Relaxed structures from a DFT study of S on Ru's site at the coherent twin boundary on (10-11) in Ru (P63/mmc)

They can include metastable forms and reference structures, such as a clean host or a free molecule. Learned potentials proposed many of the starting structures, and made any amorphous part.

A guest at one site (Ru251S), relaxed in r2SCAN:
252
Lattice="0 -9.7272 0 9.465 4.8636 0 0 0 37.0777" pbc="T T T"
Ru 2.705 -4.651 0.801
Ru 0 -4.643 0.802
Ru 5.433 -4.644 0.803
Ru 8.086 -4.643 0.795
Ru 4.104 0.214 0.805
Ru 6.774 0.22 0.804
S 1.764 0.096 1.046
Ru 2.695 -7.266 1.136
Ru 1.348 -2.41 1.135
Ru 4.062 -2.418 1.139
Ru 6.76 -2.393 1.142
Ru 9.455 -2.383 1.144
Ru 5.417 2.464 1.146
Ru 8.114 2.472 1.135
Ru 1.355 -5.789 2.839
Ru 4.055 -5.772 2.85
Ru 6.762 -5.77 2.852
Ru 2.744 -0.933 2.899
Ru 5.419 -0.911 2.859
Ru 8.12 -0.909 2.853
Ru 9.42 3.942 2.881
Ru 1.349 -8.393 3.195
Ru 0.006 -3.534 3.2
Ru 2.712 -3.539 3.202
Ru 5.415 -3.53 3.204
Ru 8.117 -3.528 3.189
Ru 4.066 1.347 3.208
Ru 6.769 1.331 3.199
Ru 0.005 -6.909 4.921
Ru 2.711 -6.906 4.922
Ru 5.415 -6.91 4.921
Ru 1.361 -2.055 4.916
Ru 4.072 -2.052 4.935
Ru 6.77 -2.046 4.92
Ru 8.135 2.827 4.906
Ru 0.006 -9.521 5.248
Ru 1.355 -4.666 5.238
Ru 4.062 -4.672 5.236
Ru 6.769 -4.662 5.243
Ru 5.419 0.2 5.244
Ru 8.12 0.196 5.235
Ru 2.718 0.204 5.253
Ru 1.359 -8.035 6.938
Ru 0.006 -3.171 6.945
Ru 2.712 -3.173 6.942
Ru 5.413 -3.176 6.942
Ru 8.122 -3.174 6.942
Ru 4.067 1.692 6.943
Ru 6.771 1.69 6.939
Ru 5.419 -5.754 7.33
Ru 0.006 -5.747 7.334
Ru 2.712 -5.749 7.333
Ru 1.359 -0.885 7.333
Ru 4.062 -0.886 7.334
Ru 6.769 -0.886 7.33
Ru 8.119 3.973 7.33
Ru 0.006 -9.183 9.217
Ru 1.358 -6.944 9.216
Ru 4.062 -6.943 9.217
Ru 1.358 -4.32 9.218
Ru 4.064 -4.32 9.217
Ru 6.768 -4.322 9.222
Ru 0.006 -2.08 9.219
Ru 2.711 -2.081 9.218
Ru 5.418 -2.082 9.218
Ru 8.119 -2.081 9.217
Ru 2.71 0.543 9.217
Ru 5.414 0.542 9.215
Ru 8.12 0.543 9.213
Ru 6.766 2.783 9.217
Ru 2.71 -5.75 11.105
Ru 0.006 -5.75 11.104
Ru 5.415 -5.749 11.104
Ru 1.359 -0.886 11.103
Ru 4.063 -0.884 11.101
Ru 6.767 -0.887 11.105
Ru 8.119 3.979 11.102
Ru 1.358 -8.035 11.494
Ru 0.006 -3.171 11.495
Ru 2.71 -3.172 11.494
Ru 5.414 -3.171 11.495
Ru 8.119 -3.171 11.494
Ru 4.063 1.693 11.495
Ru 6.767 1.691 11.495
Ru 0.004 -9.525 13.193
Ru 1.357 -4.661 13.193
Ru 4.061 -4.661 13.193
Ru 6.765 -4.661 13.193
Ru 2.709 0.203 13.193
Ru 5.414 0.202 13.193
Ru 8.118 0.203 13.193
Ru 0.004 -6.907 13.514
Ru 2.708 -6.908 13.513
Ru 5.413 -6.908 13.513
Ru 1.357 -2.044 13.513
Ru 4.061 -2.043 13.513
Ru 6.765 -2.044 13.513
Ru 8.117 2.819 13.513
Ru 1.356 -8.393 15.234
Ru 0.003 -3.529 15.234
Ru 2.708 -3.529 15.234
Ru 5.412 -3.529 15.234
Ru 8.117 -3.529 15.234
Ru 4.06 1.335 15.234
Ru 6.764 1.334 15.234
Ru 1.355 -5.771 15.581
Ru 4.06 -5.771 15.58
Ru 6.764 -5.771 15.581
Ru 0.003 -0.908 15.581
Ru 2.708 -0.908 15.58
Ru 5.412 -0.908 15.58
Ru 8.116 -0.908 15.581
Ru 0.002 -7.266 17.287
Ru 2.706 -7.266 17.287
Ru 1.354 -2.402 17.287
Ru 4.058 -2.402 17.287
Ru 6.762 -2.402 17.287
Ru 5.41 2.461 17.287
Ru 8.115 2.462 17.287
Ru 0.001 -4.647 17.628
Ru 2.706 -4.647 17.628
Ru 5.41 -4.647 17.628
Ru 8.115 -4.647 17.628
Ru 1.354 0.217 17.628
Ru 4.058 0.217 17.628
Ru 6.762 0.217 17.628
Ru 1.352 -6.136 19.341
Ru 4.057 -6.137 19.341
Ru 6.761 -6.136 19.341
Ru 0 -1.273 19.341
Ru 2.705 -1.273 19.341
Ru 5.409 -1.273 19.341
Ru 8.114 -1.273 19.341
Ru 0 -8.381 19.682
Ru 1.352 -3.517 19.682
Ru 4.057 -3.518 19.682
Ru 6.761 -3.517 19.682
Ru 2.704 1.346 19.682
Ru 5.409 1.346 19.682
Ru 8.113 1.346 19.683
Ru 2.703 -5.012 21.389
Ru 5.408 -5.012 21.389
Ru 8.112 -5.012 21.389
Ru 1.351 -0.148 21.39
Ru 4.055 -0.148 21.389
Ru 6.759 -0.149 21.389
Ru 9.464 -0.148 21.389
Ru 1.351 -7.254 21.736
Ru 4.055 -7.254 21.736
Ru 2.703 -2.39 21.735
Ru 5.407 -2.39 21.735
Ru 8.112 -2.391 21.736
Ru 6.759 2.473 21.736
Ru 9.463 2.473 21.735
Ru 1.35 -3.876 23.456
Ru 4.054 -3.876 23.456
Ru 6.758 -3.876 23.456
Ru 9.462 -3.876 23.456
Ru 2.702 0.988 23.456
Ru 5.406 0.988 23.456
Ru 8.11 0.988 23.456
Ru 2.701 -6.122 23.776
Ru 5.406 -6.122 23.777
Ru 1.349 -1.259 23.777
Ru 4.054 -1.259 23.777
Ru 6.758 -1.258 23.777
Ru 9.462 -1.258 23.776
Ru 8.11 3.605 23.777
Ru 1.348 -7.611 25.475
Ru 4.053 -7.613 25.475
Ru 2.701 -2.748 25.476
Ru 5.405 -2.748 25.475
Ru 8.109 -2.749 25.475
Ru 6.756 2.115 25.475
Ru 9.461 2.115 25.475
Ru 1.348 -5.033 25.866
Ru 4.052 -5.034 25.867
Ru 6.756 -5.034 25.865
Ru 2.7 -0.17 25.865
Ru 5.405 -0.17 25.865
Ru 8.109 -0.171 25.867
Ru 9.461 4.693 25.866
Ru 4.051 -1.6 27.75
Ru 1.348 -8.702 27.752
Ru 2.701 -6.462 27.754
Ru 5.403 -6.462 27.753
Ru 2.699 -3.839 27.752
Ru 5.404 -3.839 27.752
Ru 8.108 -3.84 27.752
Ru 1.347 -1.598 27.752
Ru 6.756 -1.599 27.753
Ru 9.459 -1.599 27.754
Ru 4.053 1.023 27.753
Ru 6.757 1.025 27.752
Ru 9.461 1.025 27.752
Ru 8.108 3.264 27.75
Ru 1.347 -5.034 29.641
Ru 4.05 -5.033 29.64
Ru 6.755 -5.032 29.637
Ru 2.698 -0.17 29.636
Ru 5.403 -0.169 29.637
Ru 8.108 -0.17 29.64
Ru 9.46 4.694 29.636
Ru 1.346 -7.61 30.03
Ru 4.05 -7.611 30.028
Ru 2.698 -2.746 30.03
Ru 5.403 -2.749 30.03
Ru 8.107 -2.747 30.028
Ru 6.753 2.114 30.029
Ru 9.46 2.117 30.029
Ru 2.702 -6.125 31.726
Ru 5.402 -6.121 31.725
Ru 1.345 -1.252 31.731
Ru 4.053 -1.26 31.729
Ru 6.757 -1.257 31.727
Ru 9.455 -1.258 31.723
Ru 8.106 3.605 31.726
Ru 4.049 -3.876 32.047
Ru 6.756 -3.874 32.049
Ru 9.458 -3.879 32.044
Ru 2.699 0.982 32.045
Ru 5.402 0.989 32.049
Ru 8.108 0.989 32.047
Ru 1.348 -3.868 32.053
Ru 4.043 -7.264 33.787
Ru 1.345 -7.24 33.769
Ru 2.702 -2.387 33.771
Ru 5.401 -2.39 33.768
Ru 8.119 -2.401 33.786
Ru 6.757 2.475 33.765
Ru 9.458 2.473 33.766
Ru 2.697 -5.004 34.117
Ru 5.401 -5.013 34.111
Ru 8.102 -5.014 34.109
Ru 1.339 -0.147 34.12
Ru 4.054 -0.149 34.11
Ru 6.757 -0.15 34.113
Ru 9.461 -0.145 34.114
Ru 1.347 -3.503 35.831
Ru 4.049 -3.515 35.822
Ru 6.759 -3.516 35.82
Ru 9.442 -3.508 35.8
Ru 5.402 1.346 35.826
Ru 8.109 1.347 35.822
Ru 2.708 1.376 35.768
Ru 9.45 3.575 36.144
Ru 1.342 -6.138 36.166
Ru 4.056 -6.121 36.172
Ru 6.75 -6.137 36.158
Ru 2.686 -1.267 36.162
Ru 5.414 -1.275 36.164
Ru 8.106 -1.258 36.166

A guest at one site (Ru251S), relaxed in r2SCAN:
252
Lattice="0 -9.7272 0 9.465 4.8636 0 0 0 37.0777" pbc="T T T"
Ru 0.007 -4.645 0.791
Ru 2.704 -4.602 0.796
Ru 5.401 -4.645 0.791
Ru 8.107 -4.647 0.798
Ru 1.356 0.229 0.789
Ru 4.052 0.229 0.789
Ru 6.767 0.216 0.798
Ru 1.351 -2.396 1.138
Ru 4.058 -2.396 1.138
Ru 6.78 -2.403 1.141
Ru 9.412 -2.389 1.116
Ru 5.462 2.474 1.116
Ru 8.094 2.46 1.141
S 2.704 -7.446 1.593
Ru 1.352 -5.772 2.842
Ru 4.057 -5.772 2.842
Ru 2.704 -0.92 2.847
Ru 6.763 -5.77 2.851
Ru 5.411 -0.925 2.85
Ru 8.11 -0.906 2.851
Ru 9.463 3.939 2.85
Ru 1.327 -8.419 3.242
Ru 0.002 -3.531 3.197
Ru 2.704 -3.543 3.185
Ru 5.407 -3.531 3.197
Ru 8.116 -3.532 3.197
Ru 4.082 1.308 3.242
Ru 6.757 1.332 3.197
Ru 2.704 -6.897 4.931
Ru 5.413 -6.91 4.93
Ru 1.351 -2.05 4.92
Ru 4.057 -2.05 4.92
Ru 6.763 -2.043 4.918
Ru 9.46 -2.047 4.93
Ru 8.111 2.821 4.918
Ru 1.349 -4.659 5.238
Ru 4.059 -4.659 5.238
Ru 6.758 -4.662 5.24
Ru 2.704 0.186 5.246
Ru 8.115 0.202 5.24
Ru 9.461 -4.668 5.251
Ru 5.413 0.196 5.251
Ru 1.351 -8.038 6.945
Ru 0 -3.176 6.942
Ru 2.704 -3.183 6.935
Ru 5.409 -3.176 6.942
Ru 8.111 -3.173 6.941
Ru 4.057 1.689 6.945
Ru 6.763 1.691 6.941
Ru 2.704 -5.759 7.329
Ru 5.41 -5.752 7.334
Ru 1.351 -0.888 7.335
Ru 4.057 -0.888 7.335
Ru 6.761 -0.888 7.33
Ru 9.463 -0.888 7.334
Ru 8.112 3.976 7.33
Ru 0.001 -9.187 9.216
Ru 1.353 -6.946 9.219
Ru 4.055 -6.946 9.219
Ru 1.352 -4.324 9.217
Ru 4.057 -4.324 9.217
Ru 6.762 -4.322 9.219
Ru 2.704 -2.085 9.214
Ru 5.41 -2.084 9.217
Ru 8.113 -2.083 9.218
Ru 2.704 0.54 9.215
Ru 5.408 0.54 9.216
Ru 8.112 0.541 9.219
Ru 6.761 2.781 9.218
Ru 9.463 2.779 9.217
Ru 0 -5.753 11.104
Ru 2.704 -5.751 11.102
Ru 5.409 -5.753 11.104
Ru 1.352 -0.89 11.104
Ru 4.056 -0.89 11.104
Ru 6.761 -0.887 11.103
Ru 8.113 3.976 11.103
Ru 1.352 -8.038 11.495
Ru 0 -3.175 11.493
Ru 2.704 -3.173 11.494
Ru 5.408 -3.175 11.493
Ru 8.113 -3.174 11.494
Ru 4.057 1.689 11.495
Ru 6.76 1.69 11.494
Ru 0 -9.528 13.193
Ru 1.352 -4.663 13.193
Ru 4.056 -4.663 13.193
Ru 6.761 -4.663 13.192
Ru 2.704 0.2 13.191
Ru 5.408 0.199 13.193
Ru 8.113 0.2 13.192
Ru 0 -6.91 13.513
Ru 2.704 -6.91 13.513
Ru 5.408 -6.91 13.513
Ru 1.352 -2.046 13.513
Ru 4.056 -2.046 13.513
Ru 6.761 -2.046 13.512
Ru 8.113 2.818 13.512
Ru 1.352 -8.395 15.233
Ru 0 -3.531 15.233
Ru 2.704 -3.531 15.233
Ru 5.409 -3.531 15.233
Ru 8.113 -3.531 15.233
Ru 4.056 1.333 15.233
Ru 6.761 1.333 15.233
Ru 1.352 -5.773 15.58
Ru 4.057 -5.773 15.58
Ru 6.761 -5.773 15.579
Ru 0 -0.91 15.579
Ru 2.704 -0.909 15.579
Ru 5.409 -0.91 15.579
Ru 8.113 -0.909 15.579
Ru 0 -7.267 17.286
Ru 2.704 -7.267 17.286
Ru 1.352 -2.403 17.286
Ru 4.057 -2.403 17.286
Ru 6.761 -2.403 17.286
Ru 5.408 2.46 17.286
Ru 8.113 2.46 17.286
Ru 0 -4.648 17.627
Ru 2.704 -4.648 17.627
Ru 5.408 -4.648 17.627
Ru 8.113 -4.648 17.627
Ru 1.352 0.216 17.627
Ru 4.056 0.216 17.627
Ru 6.761 0.216 17.627
Ru 1.352 -6.137 19.34
Ru 4.057 -6.137 19.34
Ru 6.761 -6.137 19.34
Ru 0 -1.274 19.34
Ru 2.704 -1.274 19.34
Ru 5.408 -1.274 19.34
Ru 8.113 -1.274 19.34
Ru 0 -8.382 19.681
Ru 1.352 -3.518 19.681
Ru 4.056 -3.518 19.681
Ru 6.761 -3.518 19.681
Ru 2.704 1.345 19.68
Ru 5.409 1.345 19.681
Ru 8.113 1.345 19.681
Ru 0 -5.012 21.387
Ru 2.704 -5.012 21.387
Ru 5.409 -5.012 21.387
Ru 8.113 -5.012 21.387
Ru 1.352 -0.149 21.387
Ru 4.056 -0.149 21.387
Ru 6.761 -0.148 21.387
Ru 1.353 -7.254 21.734
Ru 4.056 -7.254 21.734
Ru 0 -2.391 21.734
Ru 2.704 -2.391 21.733
Ru 5.409 -2.391 21.734
Ru 8.113 -2.39 21.733
Ru 6.761 2.473 21.733
Ru 0 -8.739 23.454
Ru 1.352 -3.876 23.454
Ru 4.056 -3.876 23.454
Ru 6.761 -3.875 23.454
Ru 2.704 0.988 23.454
Ru 5.408 0.988 23.454
Ru 8.113 0.988 23.454
Ru 0 -6.122 23.774
Ru 2.704 -6.122 23.774
Ru 5.409 -6.122 23.774
Ru 1.352 -1.258 23.774
Ru 4.056 -1.258 23.774
Ru 6.761 -1.258 23.774
Ru 8.113 3.606 23.774
Ru 1.353 -7.611 25.473
Ru 4.056 -7.611 25.473
Ru -0.001 -2.748 25.472
Ru 2.704 -2.747 25.473
Ru 5.409 -2.748 25.472
Ru 8.113 -2.748 25.473
Ru 6.76 2.116 25.473
Ru 1.352 -5.032 25.863
Ru 4.056 -5.032 25.863
Ru 6.761 -5.033 25.863
Ru 0 -0.17 25.864
Ru 2.704 -0.17 25.863
Ru 5.408 -0.17 25.864
Ru 8.113 -0.169 25.863
Ru 1.352 -8.702 27.748
Ru 2.704 -6.461 27.749
Ru 0 -3.837 27.749
Ru 2.704 -3.838 27.749
Ru 5.408 -3.837 27.749
Ru 8.112 -3.838 27.749
Ru 1.353 -1.598 27.748
Ru 4.056 -1.598 27.748
Ru 6.761 -1.597 27.748
Ru 4.057 1.026 27.748
Ru 6.761 1.026 27.749
Ru 8.112 3.266 27.748
Ru -0.001 -6.462 27.751
Ru 5.409 -6.462 27.751
Ru 1.351 -5.031 29.634
Ru 4.057 -5.031 29.634
Ru 6.76 -5.032 29.634
Ru 0 -0.167 29.635
Ru 2.704 -0.17 29.633
Ru 5.409 -0.167 29.635
Ru 8.113 -0.169 29.634
Ru 1.351 -7.609 30.024
Ru 4.058 -7.609 30.024
Ru 0.001 -2.747 30.028
Ru 2.704 -2.748 30.027
Ru 5.408 -2.747 30.028
Ru 8.112 -2.744 30.024
Ru 6.762 2.12 30.024
Ru 2.704 -6.12 31.718
Ru 5.41 -6.117 31.727
Ru 1.352 -1.254 31.722
Ru 4.057 -1.254 31.722
Ru 6.761 -1.256 31.725
Ru 9.463 -1.254 31.727
Ru 8.112 3.608 31.725
Ru 1.352 -3.873 32.042
Ru 4.056 -3.873 32.042
Ru 6.759 -3.872 32.045
Ru 9.462 -3.874 32.043
Ru 2.704 0.995 32.045
Ru 5.412 0.99 32.043
Ru 8.114 0.992 32.045
Ru 1.353 -7.255 33.752
Ru 4.056 -7.255 33.752
Ru 2.704 -2.383 33.764
Ru 5.41 -2.381 33.771
Ru 8.11 -2.386 33.762
Ru 6.763 2.478 33.762
Ru 9.464 2.483 33.771
Ru 0.016 -5.021 34.13
Ru 2.704 -4.996 34.114
Ru 5.393 -5.021 34.13
Ru 8.114 -5.002 34.108
Ru 1.348 -0.147 34.109
Ru 4.06 -0.147 34.109
Ru 6.759 -0.138 34.108
Ru 0.008 -8.372 35.817
Ru 1.353 -3.502 35.818
Ru 4.055 -3.502 35.818
Ru 6.762 -3.515 35.817
Ru 2.704 1.337 35.791
Ru 8.111 1.349 35.817
Ru 5.401 1.355 35.817
Ru 1.345 -6.123 36.135
Ru 4.063 -6.123 36.135
Ru 6.763 -6.131 36.154
Ru 0.001 -1.265 36.165
Ru 2.704 -1.25 36.167
Ru 5.407 -1.265 36.165
Ru 8.11 -1.268 36.154

A guest at one site (Ru251S), relaxed in r2SCAN:
252
Lattice="0 -9.7272 0 9.465 4.8636 0 0 0 37.0777" pbc="T T T"
Ru 0.002 -4.662 0.806
Ru 2.706 -4.664 0.798
Ru 5.41 -4.662 0.806
Ru 8.114 -4.663 0.802
Ru 1.354 0.199 0.799
Ru 4.058 0.199 0.799
Ru 6.762 0.2 0.802
Ru -0.001 -7.283 1.143
Ru 2.706 -7.279 1.144
Ru 1.354 -2.422 1.139
Ru 4.058 -2.422 1.14
Ru 6.761 -2.418 1.141
Ru 5.412 2.444 1.143
Ru 8.116 2.446 1.142
Ru 1.356 -5.795 2.839
Ru 4.058 -5.795 2.839
Ru 6.767 -5.79 2.844
Ru 2.707 -0.923 2.847
Ru 8.112 -0.926 2.844
Ru 0.003 -0.92 2.854
Ru 5.411 -0.92 2.854
Ru 1.356 -8.412 3.197
Ru 0.018 -3.558 3.213
Ru 5.396 -3.558 3.212
Ru 2.707 -3.537 3.198
Ru 8.118 -3.543 3.191
Ru 4.058 1.315 3.197
Ru 6.761 1.321 3.191
Ru 0.007 -6.921 4.922
Ru 2.708 -6.947 4.929
Ru 5.407 -6.922 4.921
Ru 1.358 -2.06 4.918
Ru 4.056 -2.06 4.919
Ru 6.767 -2.062 4.914
Ru 8.114 2.801 4.914
Ru 1.339 -4.682 5.213
Ru 4.076 -4.682 5.213
Ru 6.768 -4.675 5.228
Ru 9.463 -4.677 5.237
Ru 2.707 0.194 5.239
Ru 5.416 0.185 5.237
Ru 8.111 0.188 5.229
Ru 1.35 -8.079 6.907
Ru 2.708 -3.187 6.94
Ru 5.424 -3.175 6.932
Ru 8.111 -3.183 6.943
Ru 4.066 1.648 6.906
Ru 6.769 1.681 6.943
Ru 9.456 1.688 6.932
Ru 5.455 -5.757 7.302
Ru 1.359 -0.908 7.327
Ru 4.056 -0.908 7.326
Ru 6.79 -0.886 7.331
Ru 9.426 -0.893 7.303
Ru 8.089 3.978 7.33
S 2.703 -5.373 7.829
Ru 0.014 -9.169 9.219
Ru 1.374 -6.917 9.177
Ru 4.038 -6.915 9.174
Ru 6.768 -4.309 9.231
Ru 5.427 -2.055 9.219
Ru 8.123 -2.072 9.217
Ru 2.707 -2.043 9.223
Ru 2.706 0.56 9.222
Ru 5.399 0.558 9.219
Ru 8.111 0.555 9.232
Ru 6.755 2.791 9.217
Ru 9.45 2.808 9.218
Ru 1.307 -4.265 9.327
Ru 4.107 -4.265 9.325
Ru 0.001 -5.752 11.114
Ru 2.707 -5.752 11.116
Ru 5.412 -5.752 11.113
Ru 1.352 -0.883 11.108
Ru 4.061 -0.883 11.108
Ru 6.763 -0.887 11.113
Ru 8.115 3.976 11.113
Ru 1.349 -8.036 11.476
Ru 2.706 -3.156 11.502
Ru 5.416 -3.161 11.506
Ru 8.116 -3.169 11.495
Ru 4.064 1.692 11.474
Ru 6.762 1.694 11.495
Ru 9.461 1.703 11.506
Ru 0 -9.516 13.198
Ru 1.353 -4.654 13.202
Ru 4.058 -4.654 13.202
Ru 6.76 -4.657 13.197
Ru 2.706 0.222 13.185
Ru 5.411 0.211 13.198
Ru 8.117 0.207 13.197
Ru 0.002 -6.902 13.519
Ru 2.706 -6.9 13.511
Ru 5.409 -6.902 13.518
Ru 1.352 -2.033 13.52
Ru 4.059 -2.033 13.52
Ru 6.765 -2.037 13.521
Ru 8.111 2.826 13.521
Ru 1.354 -8.386 15.235
Ru 0.002 -3.524 15.239
Ru 2.705 -3.524 15.237
Ru 5.408 -3.524 15.239
Ru 8.114 -3.525 15.239
Ru 4.056 1.341 15.235
Ru 6.761 1.338 15.239
Ru 1.354 -5.769 15.584
Ru 4.056 -5.769 15.583
Ru 6.76 -5.768 15.584
Ru 0.001 -0.901 15.584
Ru 2.705 -0.902 15.58
Ru 5.409 -0.902 15.584
Ru 8.115 -0.904 15.584
Ru 0.001 -7.264 17.291
Ru 2.704 -7.262 17.291
Ru 1.352 -2.399 17.29
Ru 4.057 -2.399 17.29
Ru 6.762 -2.399 17.291
Ru 5.408 2.464 17.291
Ru 8.112 2.464 17.291
Ru 0 -4.643 17.632
Ru 2.704 -4.643 17.631
Ru 5.408 -4.643 17.632
Ru 8.113 -4.644 17.632
Ru 1.352 0.219 17.632
Ru 4.056 0.22 17.632
Ru 6.761 0.219 17.632
Ru 1.352 -6.136 19.345
Ru 4.055 -6.136 19.345
Ru 6.76 -6.136 19.345
Ru -0.001 -1.273 19.345
Ru 2.704 -1.272 19.346
Ru 5.408 -1.273 19.345
Ru 8.112 -1.272 19.345
Ru 0 -8.381 19.685
Ru 1.352 -3.517 19.685
Ru 4.056 -3.517 19.685
Ru 6.76 -3.517 19.686
Ru 2.703 1.347 19.686
Ru 5.407 1.346 19.686
Ru 8.112 1.347 19.686
Ru 2.703 -5.013 21.393
Ru 5.407 -5.013 21.392
Ru 8.111 -5.013 21.392
Ru 1.351 -0.15 21.392
Ru 4.055 -0.15 21.392
Ru 6.759 -0.15 21.392
Ru 9.464 -0.15 21.392
Ru 1.35 -7.256 21.739
Ru 4.055 -7.256 21.739
Ru 2.703 -2.392 21.739
Ru 5.407 -2.392 21.739
Ru 8.112 -2.392 21.739
Ru 6.759 2.471 21.74
Ru 9.463 2.471 21.739
Ru 1.35 -3.88 23.459
Ru 4.054 -3.88 23.459
Ru 6.759 -3.88 23.459
Ru 9.463 -3.88 23.459
Ru 2.702 0.984 23.459
Ru 5.407 0.984 23.459
Ru 8.111 0.984 23.46
Ru 2.702 -6.126 23.78
Ru 5.406 -6.126 23.78
Ru 1.35 -1.262 23.78
Ru 4.055 -1.262 23.78
Ru 6.759 -1.263 23.78
Ru 9.463 -1.263 23.78
Ru 8.111 3.601 23.78
Ru 1.35 -7.618 25.479
Ru 4.054 -7.618 25.479
Ru 2.702 -2.755 25.479
Ru 5.406 -2.754 25.479
Ru 8.11 -2.754 25.479
Ru 6.758 2.109 25.479
Ru 9.462 2.109 25.479
Ru 1.349 -5.04 25.869
Ru 4.054 -5.04 25.869
Ru 6.758 -5.04 25.869
Ru 2.702 -0.177 25.87
Ru 5.406 -0.177 25.869
Ru 8.11 -0.177 25.869
Ru 9.462 4.687 25.869
Ru 1.35 -8.712 27.755
Ru 2.702 -6.472 27.755
Ru 5.406 -6.471 27.755
Ru 2.702 -3.847 27.756
Ru 5.407 -3.848 27.755
Ru 8.111 -3.848 27.755
Ru 1.349 -1.608 27.754
Ru 4.054 -1.608 27.754
Ru 6.758 -1.608 27.755
Ru 9.463 -1.608 27.754
Ru 4.055 1.016 27.755
Ru 6.759 1.016 27.755
Ru 9.463 1.016 27.755
Ru 8.111 3.256 27.755
Ru 1.35 -5.044 29.641
Ru 4.054 -5.044 29.641
Ru 6.758 -5.044 29.641
Ru 2.702 -0.181 29.641
Ru 5.407 -0.181 29.641
Ru 8.111 -0.18 29.641
Ru 9.463 4.683 29.641
Ru 1.35 -7.622 30.032
Ru 4.054 -7.622 30.031
Ru 2.702 -2.76 30.033
Ru 5.407 -2.759 30.033
Ru 8.111 -2.759 30.032
Ru 6.759 2.104 30.032
Ru 9.463 2.105 30.032
Ru 2.703 -6.135 31.731
Ru 5.407 -6.134 31.731
Ru 1.351 -1.27 31.73
Ru 4.055 -1.27 31.73
Ru 6.76 -1.271 31.731
Ru 9.464 -1.271 31.731
Ru 8.112 3.592 31.731
Ru 1.352 -3.888 32.051
Ru 4.055 -3.888 32.051
Ru 6.76 -3.889 32.051
Ru 9.464 -3.888 32.051
Ru 2.703 0.975 32.05
Ru 5.408 0.976 32.051
Ru 8.112 0.975 32.051
Ru 1.352 -7.269 33.771
Ru 4.056 -7.269 33.77
Ru 0 -2.404 33.773
Ru 2.704 -2.404 33.773
Ru 5.408 -2.404 33.773
Ru 8.112 -2.404 33.771
Ru 6.761 2.46 33.771
Ru 2.704 -5.025 34.118
Ru 5.409 -5.026 34.119
Ru 8.112 -5.026 34.117
Ru 1.352 -0.163 34.118
Ru 4.057 -0.163 34.118
Ru 6.761 -0.162 34.117
Ru 9.464 -0.163 34.119
Ru 0.001 -8.396 35.826
Ru 1.352 -3.533 35.824
Ru 4.058 -3.533 35.824
Ru 6.762 -3.533 35.824
Ru 2.705 1.33 35.824
Ru 5.409 1.332 35.826
Ru 8.114 1.331 35.825
Ru 1.353 -6.153 36.164
Ru 4.058 -6.153 36.165
Ru 6.762 -6.152 36.165
Ru 0.001 -1.289 36.168
Ru 2.705 -1.29 36.166
Ru 5.409 -1.289 36.168
Ru 8.114 -1.289 36.165
